* SrNi2TeO6 (space group R3), at 300 K: r²SCAN+U lattice thermal conductivity κ_L of an individual 100 nm crystallite along the a axis 3.3 W m⁻¹ K⁻¹, phonon thermal conductivity in the b direction inside one 100 nm grain 3.3 W m⁻¹ K⁻¹, lattice contribution to the thermal conductivity along c within one grain of size 100 nm 2.4 W m⁻¹ K⁻¹
* RuSi2 (space group Cmce), at 300 K: r2SCAN lattice thermal conductivity κ_L of an individual 100 nm crystallite along the a axis 13 W m⁻¹ K⁻¹, phonon thermal conductivity in the b direction inside one 100 nm grain 11 W m⁻¹ K⁻¹, lattice contribution to the thermal conductivity along c within one grain of size 100 nm 10 W m⁻¹ K⁻¹
* MgBeTe2 (space group I-42d), at 600 K: r²SCAN+rVV10 lattice thermal conductivity κ_L of an individual 100 nm crystallite along the a axis 4.2 W m⁻¹ K⁻¹, phonon thermal conductivity in the b direction inside one 100 nm grain 4.2 W m⁻¹ K⁻¹, lattice contribution to the thermal conductivity along c within one grain of size 100 nm 3.8 W m⁻¹ K⁻¹
* YbOBr (space group P4/nmm), at 600 K: r²SCAN+rVV10 lattice thermal conductivity κ_L of an individual 100 nm crystallite along the a axis 3.6 W m⁻¹ K⁻¹, phonon thermal conductivity in the b direction inside one 100 nm grain 3.6 W m⁻¹ K⁻¹, lattice contribution to the thermal conductivity along c within one grain of size 100 nm 0.27 W m⁻¹ K⁻¹